MgZn3Se4 [P-43m], on the lattice of MgZn3Po4 | DFT (PBEsol) | hole effective mass mh* harmonically averaged over directions 0.139 m_0 | elastic constant C11 27.95 GPa | elastic constant C12 -3.09 GPa | elastic constant C44 -1.80 GPa
monoclinic CrV3P4 [No. 6] | r2SCAN meta-GGA | formation energy from the elements -0.76 eV per atom